crystal & space group & system & method & result \\
\hline
MgSn2O5 & Cmcm & at 300 K & r2SCAN & lattice contribution to the thermal conductivity parallel to a 11 W m⁻¹ K⁻¹; κ$_{lat}$ (b axis) 10 W m⁻¹ K⁻¹; lattice thermal conductivity along [001] 12 W m⁻¹ K⁻¹ \\
SrMgP$_2$O$_7$ & P2$_1$/c, no. 14 & at 300 K & r2SCAN & lattice thermal conductivity κ$_L$ 2.2 W m⁻¹ K⁻¹; isotope-pure lattice thermal conductivity (LTC) 2.2 W m⁻¹ K⁻¹; lattice thermal conductivity including grain-boundary scattering (100 nm grains) 1.9 W m⁻¹ K⁻¹; lattice thermal diffusivity 1.0 mm²/s; volumetric heat capacity at constant volume 2.13 MJ/(m³ K); heat-capacity-weighted anharmonic linewidth (% of frequency) 2.0 \\
Ba$_3$Ag$_2$Zn$_2$P$_4$ & P$\bar{3}$m1, no. 164 & at 300 K & r2SCAN+rVV10 & lattice contribution to the thermal conductivity parallel to a 2.5 W m⁻¹ K⁻¹; κ$_{lat}$ (b axis) 2.5 W m⁻¹ K⁻¹; lattice thermal conductivity along [001] 1.9 W m⁻¹ K⁻¹ \\
SrLaNiO$_4$ & Cmcm, no. 63 & at 300 K & r2SCAN+U & lattice contribution to the thermal conductivity parallel to a 4.3 W m⁻¹ K⁻¹; κ$_{lat}$ (b axis) 2.9 W m⁻¹ K⁻¹; lattice thermal conductivity along [001] 4.5 W m⁻¹ K⁻¹ \\